compound & theory & remark & rate per path of the adatom exchange mechanism with a surface-layer atom at 25 °C [s⁻¹] & rate per path of the adatom exchange mechanism with a surface-layer atom at 100 °C [s⁻¹] & rate per path of the adatom exchange mechanism with a surface-layer atom at 250 °C [s⁻¹] & rate per path of the adatom exchange mechanism with a surface-layer atom at 400 °C [s⁻¹] \\
\hline
single Co adatom on Ag-substituted Cu(100) (Ag in 1/4 of the top layer) & transition-state theory on r2SCAN+rVV10 & not checked against measurements; the added element's arrangement is assumed; the prefactor is assumed, and may be tenfold off & 1200 & 110000 & 2.1e+07 & 3.9e+08 \\
a single Cu adatom on Al(111) with Zn in a quarter of its top layer & transition-state theory on PBEsol with r2SCAN+rVV10's prefactor & not checked against measurements; the added element's arrangement is assumed; the prefactor is assumed, and may be tenfold off; only a scale, as the barrier is under 3 kT & 1.7e+12 & 1.9e+12 & 2.2e+12 & 2.3e+12 \\
single Cu adatom on the Ag(100) surface & transition-state theory on PBEsol with r2SCAN+rVV10's prefactor & the same calculation in r2SCAN+rVV10 missed its lab check on barriers; the prefactor is assumed, and may be tenfold off & 1300 & 110000 & 1.5e+07 & 2.5e+08 \\